{"formula": "BaPdS2", "sg": "#63", "case": "ε_biax = -2% in the (001) plane", "xc": "r²SCAN", "calculated bandgap [eV]": 0.6}